DFT results

Ca2HfZrO6 (space group P4/mmm); HSE06@PBE; computed band gap: 5.26 eV